First-principles data

Q: What does r²SCAN give for Tc_In in ZB InP (spin magnetic moments of 2 and 1 μB in charge states +2 and +1, respectively) (remark: one charge would lose its carrier to a band; this method missed its lab check)?
A: The transition level above valence band (+2/+1) is -0.03 eV and the transition level below conduction band (+2/+1) is 1.06 eV.

Q: What does HISS give for Tc_Si in beta-Si₃N₄ (P6₃/m) (spin magnetic moments of 0 and 1 μB in charge states -1 and -2, respectively) (remark: the carrier changes its orbital on the way; from an extrapolated curve; such barriers missed their lab check, and real ones can be far lower)?
A: The classical capture barrier from the configuration-coordinate curves (electron capture at charge -1) is 0.08 eV.

Q: What does r2SCAN+rVV10 give for non-polar orthorhombic (Pbcn) HfO2 with Al on 3.12% of the cation sites and H on 1.56% of the anion sites (stress-free, one quasi-random Hf31AlO63H cell) (remark: not checked against measurements)?
A: The energy relative to the polar Pca21 phase is 61.4 meV per formula unit.

Task: estimate the r2SCAN with semicore states result for a Ga atom (bonded to 5 O at 1.88 to 2.02 Å) in a-Ga-Zn-O (cation ratio Ga:Zn = 1:1) (pristine, quenched model 3) (remark: such values missed their lab check; a learned potential made the glass).
Answer: quadrupole coupling C_Q of ⁷¹Ga -25.3 MHz

Task: estimate the RPBE//r2SCAN+rVV10 result for the reaction HCl(g) → HCl(surface, split or whole) on Ge(110), with one H on each top Ge atom, after adsorbing 2.2 HCl per nm² (1.36 nm² cell) (remark: r2SCAN+rVV10 missed its lab check on metals; a rebuilt layer, which a real surface needn't reach).
Answer: mean reaction energy (from zero up to this coverage) -0.03 eV and mean reaction energy (from 1.5 per nm² up to this coverage) -0.26 eV

Q: What does r2SCAN-D4//ωB97X-D3(BJ) give for the reactant complex of the gas-phase protolysis Co(tmeda)Cl2 + HN(CH3)2 → Co(N(CH3)2)(tmeda)Cl + HCl (quartet; tmeda: tetramethylethylenediamine) (remark: not checked against measurements)?
A: The enthalpy at 298 K relative to the separated reactants is -56.3 kJ/mol.

Task: estimate the r2SCAN+rVV10 result for a top In atom (originally bonded to 3 O and 3 F) carrying 2 N2H4 on F-terminated bixbyite In₂O₃(111) (3.4 F nm⁻²) (cell area 1.78 nm²) (remark: a state may be metastable).
Answer: Bader charge of the In atom 1.93 e, total Bader charge of the ligands 0.33 e, outward displacement of the In atom 0.41 Å, length of the In atom's shortest bond to the surface 2.13 Å and number of the In atom's remaining bonds to the surface 4

Q: What does BEEF-vdW on rev-vdW-DF2 geometries give for an ordered monolayer of the amine C4H11N (R-NH2 → RNH2*, R = butyl) on unpassivated (110) face of rutile-structured TiO₂ (3.49 molecules/nm², 2 per cell) (remark: not checked against measurements; sensitive to the slab's thickness)?
A: The reaction energy per molecule (from the uncoated surface and the gas, negative if favourable) is -1.00 eV.

Q: What does r2SCAN with HSE06 band edges + a hydrogenic model with r2SCAN's band mass give for Er_Mg in MgZn₇Se₈ (F-43m) (ordered alloy, at the chemical-potential limit that minimizes the defect formation energy, μ_Er = -2.82 eV and μ_Mg = -1.24 eV referenced to the elements) (remark: the guest's 4f shell is frozen; not checked against measurements)?
A: The formation energy with Fermi level at valence band top (charge 0) is 2.09 eV.

Task: estimate the RPBE result for a single Mn atom adsorbed on Ag(110) (remark: the same calculation in r2SCAN+rVV10 missed its lab check on metal adatoms).
Answer: adsorption energy from the free atom (negative if bound) -1.929 eV

Q: What does r2SCAN ΔSCF on r2SCAN+rVV10 geometries give for a C atom (bonded to 2 H, C and Al, and to W of the surface; C-C 1.53 Å, C-Al 1.99 Å, C-surface W 2.77 Å; one of 2 alike) of intact adsorbed AlEt3 on bare W(110) (coverage 0.88 per nm²) (remark: not checked against measurements; at best metastable, as a reacted form is lower)?
A: The core-level C 1s binding-energy shift (relative to C bonded to 2 H, C and Al in gaseous AlEt3, after adding the adsorbate-free surface's work function) is -0.92 eV, the initial-state part of the C 1s shift (relative to C bonded to 2 H, C and Al in gaseous AlEt3, after adding the adsorbate-free surface's work function) is 1.70 eV and the final-state (screening) part of the C 1s shift (relative to C bonded to 2 H, C and Al in gaseous AlEt3, after adding the adsorbate-free surface's work function) is -2.62 eV.

Task: estimate the r2SCAN ΔSCF on r2SCAN+rVV10 geometries result for a C atom (in C13H17Hf; bonded to H, 2 C and Hf; one of 8 alike) of the adsorbed product of the step O-H* + Hf(MeCp)2Me(OMe) → O-Hf(MeCp)2Me* + MeOH on (101)-oriented α-cristobalite SiO₂ with a single-silanol surface concentration of 4.9 × 10¹⁴ cm⁻² (0.61 nm⁻² coverage) (remark: not checked against measurements; the product may have lower forms).
Answer: core-level C 1s binding-energy shift (relative to C bonded to H, 2 C and Hf in gaseous Hf(MeCp)2Me(OMe), a mean over 4 such atoms) 0.25 eV, initial-state part of the C 1s shift (relative to C bonded to H, 2 C and Hf in gaseous Hf(MeCp)2Me(OMe), a mean over 4 such atoms) 0.78 eV and final-state (screening) part of the C 1s shift (relative to C bonded to H, 2 C and Hf in gaseous Hf(MeCp)2Me(OMe), a mean over 4 such atoms) -0.53 eV

Q: What does r2SCAN+rVV10 give for the reaction P-O + H2S → P-SH + H-O of one molecule with one P-O bond in PSG with a cation fraction P/(P + Si) of 1/9 (model Si₃₂P₄O₇₄) (one typical bond, r = 1.58 Å, θ(P–O–P) = 132°, nearest neighbors of attacked P: 4 O, of leaving O: 2 P) (remark: this method missed its lab check on reaction energies; the glass is a bond-switching model)?
A: The reaction energy (from the free gas and the empty glass, negative if favourable) is 1.26 eV.

Q: What does r2SCAN+rVV10//rev-vdW-DF2 give for iPr-dad adsorbed on Ni/Si-terminated NiSi(010) (axes b < a < c) (iPr-dad: 1,4-diisopropyl-1,4-diazabutadiene) (remark: the same calculation in rev-vdW-DF2 missed its lab check on binding energies)?
A: The harmonic free energy of adsorption at 10 Pa (200 °C) is -2.16 eV, the harmonic free energy of adsorption at 10 Pa (300 °C) is -1.84 eV and the harmonic free energy of adsorption at 10 Pa (400 °C) is -1.52 eV.

Task: estimate the rev-vdW-DF2 result for an ordered monolayer of the phosphonic acid C11H25O3P (R-PO(OH)2 → RPO3H* + ½ H2, R = undecyl) on bare Ni(111) (4.81 molecules per nm², 1 per cell).
Answer: number of gauche bonds in the tails 0 per cell, mean number of bonds to the surface 2 per molecule and mean bond length from the molecule's O to the surface's Ni 1.97 Å

Task: estimate the HSE result for the N_O–N_O complex in rock-salt MgO (charge -1, spin 1/2, about D2h symmetry, nucleus: O with 6 Mg at 2.05 to 2.16 Å, 3.02 Å from the atom with the most spin, mean of 4 alike).
Answer: isotropic ¹⁷O hyperfine coupling a 3.60 MHz, axial ¹⁷O hyperfine coupling b (A∥ = a + 2b) -0.31 MHz, quadrupole coupling eQVzz/h of ¹⁷O 0.57 MHz, field-gradient asymmetry η 0.64, net spin on the atom (in its Voronoi cell) -0.002 electrons and net p spin on the atom (in its PAW sphere) -0.001 electrons

Task: estimate the binary-encounter-Bethe (BEB) theory on G0W0 levels//ωB97X-D3(BJ) result for gaseous Hf(NH2)2(NMe2)2 (name: diamidobis(dimethylamido)hafnium) (remark: not checked against measurements).
Answer: peak total electron-impact ionization cross section 28.8 Å² and electron energy at the peak of the ionization cross section 72 eV

Q: What does rev-vdW-DF2 give for SiH2I2 adsorbed on Si-terminated IrSi(011) (axes b < a < c) precovered with 4.4 PF3 per nm² (A = 1.57 nm²)?
A: The I-Si bond length within the adsorbate is 2.45 Å and the Si-H bond length within the adsorbate is 1.49 Å.

Q: What does r2SCAN+rVV10 give for a free-standing (101) film of 2 cation layers cut from tetragonal (P42/nmc) Hf0.5Zr0.5O2 (indexed on a 3.6 × 3.6 × 5.2 Å cell, Hf and Zr in alternate planes, with 4 × (O replaced by 2 F) on each face per 45 Å² cell) (remark: not checked against measurements; the film left that phase as it relaxed, and what it became depends on the search)?
A: The mean cation Bader charge in cation layer 1 (counted from the face with the higher vacuum level) is 2.76 e and the mean cation Bader charge in cation layer 2 (counted from the face with the higher vacuum level) is 2.76 e.

Q: What does TASK give for interstitial H near the interface of SiO₂ on the polar faces of Al₀.₂₅Ga₀.₇₅N (0.0 Å into the amorphous SiO2 from interface 2, the N face, (000-1), of Al0.25Ga0.75N against SiO2, bonded to 1 O at charge +1, bonded to 1 N at charge -1) (remark: one site in one model; a metastable level in HSE06; the H stays a proton, with its electrons on the stack's own atoms; the same calculation in HSE06 missed its lab check)?
A: The transition level above valence band of Al0.25Ga0.75N (0/-1) is 2.98 eV.

Q: What does r²SCAN give for the 12 O atoms (those within 4 Å of the defect) at an O vacancy (charge 0; the missing O was bonded to 2 Ga and 1 Zn; nearest metals Zn at 1.6 Å, Ga at 1.7 Å, Ga at 2.3 Å, Ga at 2.8 Å and Zn at 3.7 Å) in amorphous 1:2:1 indium-gallium-zinc oxide (remark: not checked against measurements; a learned potential made the glass)?
A: The mean initial-state O 1s binding-energy shift (relative to the same atoms without the defect) is -0.03 eV.

Q: What does r²SCAN give for Bi_Y in cubic Y₂O₃ (6-fold O-coordinated Y site, mean distance 2.28 Å, total magnetic moment 0 μB for q = -2 and 1 μB for q = -3, metastable configuration for q = -3) (remark: one charge is never the lowest (negative U); one charge would lose its carrier to a band; such energies were too low in their lab check)?
A: The vertical photoionization energy (electron release from charge -3) is 1.23 eV.

Q: What does r2SCAN molecular dynamics give for the recoil ejection of H from the surface of GaN(10-10) with every top-layer Ga capped by one F and every top-layer N capped by one H (PKA: H with 1 H–N bond to the surface, depth from topmost atom: 0.65 Å, E_PKA = 5.469 eV, direction: outward normal, cell: 0.99 nm², temperature: 0 K, one trajectory)?
A: The gain in potential energy (at 1.79 fs) is 2.05 eV, the gain in potential energy (at 4.33 fs) is 4.06 eV, the gain in potential energy (at 8.36 fs) is 4.85 eV, the gain in potential energy (at 14.17 fs) is 5.14 eV and the gain in potential energy (at 21.49 fs) is 5.19 eV.

Q: What does B2GP-PLYP-D3(BJ)//ωB97X-D3(BJ) give for the gas-phase dissociative electron attachment e⁻ + RhCp(CO)(NCMe) → RhCp(NCMe)⁻ + CO (NCMe: acetonitrile) (remark: not checked against measurements)?
A: The thermochemical threshold energy at 0 K is 0.88 eV.

Task: estimate the r2SCAN+rVV10 result for a surface Co atom (bonded to 9 Co, and to C of the adsorbate; level with the adsorbate-free surface's top heavy atom) beside intact adsorbed PhSH on pristine Co(0001) (1.19 nm⁻² coverage) (remark: at best metastable, as a reacted form is lower).
Answer: shortest bond length Co-Co 2.38 Å, longest bond length Co-Co 2.54 Å and bond length Co-C (to the adsorbate) 2.03 Å

Q: What does CCSD(T)//ωB97X-D3(BJ) give for the gas-phase dissociation SiF2(OSiMe3) → SiF(OSiMe3) + F (remark: not checked against measurements)?
A: The bond dissociation energy at 0 K is 4.58 eV.

Q: What does r2SCAN+rVV10 give for Zn solute at the Mo(110)∥BLG coincidence-lattice interface (solute coverage of one atom per 1.12 nm², surface unit cells matched 16:22, relative rotation 6.2°, -0.1% and -2.6% strain on graphene) (remark: not checked against measurements; an idealized interface, with no sites tried inside the graphene)?
A: The segregation energy from a substitutional site in bulk Mo (negative if bound) (most stable site) is -1.02 eV.

Task: estimate the HSE result for Te_Se in Ge₄Se₃S (P-1) (ordered compound, not a random alloy, Wyckoff site 2i, 3 × Ge at d_avg = 2.56 Å).
Answer: only stable charge 0.00 e

Task: estimate the r2SCAN with semicore states result for a Ga atom (bonded to 4 O at 1.85 to 1.90 Å) in a-Ga-Zn-O (cation ratio Ga:Zn = 2:1) (pristine, quenched model 8) (remark: such values missed their lab check; a learned potential made the glass).
Answer: quadrupole coupling C_Q of ⁷¹Ga -18.0 MHz

Q: What does PBE0-D3(BJ) on r2SCAN+rVV10 geometries give for the reaction Si-C + HCl → Si-Cl + H-C of one molecule with one Si-C bond in a-SiOCN containing 11 at.% H (Si₄₀O₄₀N₁₈C₁₀H₁₄ cell) (at one 1.98 Å bond picked for a low product, with the attacked Si bonded to 2 O, 1 N and 1 C, and the leaving C to 2 H and 2 Si at angles of 97°, 109° and 140° to the bond) (remark: not checked against measurements; the glass is a bond-switching model)?
A: The energy of the molecule beside the bond before it reacts (relative to the free gas and the empty glass) is -0.57 eV.

Task: estimate the r2SCAN on HSE06 geometries result for the Hf_Al–Si_Al complex in 2H-AlN (charge -1, spin 1/2, about Cs symmetry, nucleus: N with 1 Si at 1.85 Å, 3 Al at 1.86 to 1.93 Å and 1 Hf at 2.93 Å, 2.93 Å from the atom with the most spin) (remark: in a test radical the isotropic part was over 25% off the all-electron value).
Answer: isotropic ¹⁴N hyperfine coupling a 6.43 MHz and axial ¹⁴N hyperfine coupling b (A∥ = a + 2b) 1.30 MHz

Q: What does PBEsol on rescaled r2SCAN geometries give for an unsupported (110) film with a thickness of 4.01 nm, made of RuAl (Pm-3m) (number of atomic layers: 19, T: 300 K, transport axis: [001]) (remark: not checked against measurements; a slightly lower magnetic state may exist)?
A: The ballistic conductance per width is 63.3 G₀/nm, the ballistic conductance per cross-sectional area is 1.23 ×10¹⁵ S/m², the ratio to the bulk's ballistic conductance per area is 0.958 and the ratio to the bulk's conductivity (at the same constant relaxation time) is 0.824.